Simulation summary

According to r²SCAN on HSE06 geometries, In on Si's site next to interstitial Fe in diamond cubic Si [Fd-3m] (charge +1, spin 2, about Cs symmetry, nucleus: Si with 4 Si at 2.36 Å, 5.93 Å from the atom with the most spin, mean of 2 alike) (remark: the isotropic part lacks core polarization) has a ²⁹Si Fermi contact term of -4.19 MHz and a ²⁹Si anisotropic hyperfine parameter b (with A∥ = a + 2b) of -0.64 MHz.
According to DFT-HSE06, the N_C-V_Si complex in 4H-SiC [P6₃mc] (4H polytype, charge -1, spin 1, on the hexagonal site of C and the quasi-cubic site of Si, about Cs symmetry, nucleus: Si with 4 C at 1.84 to 1.90 Å, 1.84 Å from the atom with the most spin, mean of 2 alike) (remark: the isotropic part lacks core polarization) has a ²⁹Si Fermi contact term of 11.3 MHz and a ²⁹Si anisotropic hyperfine parameter b (with A∥ = a + 2b) of -0.69 MHz.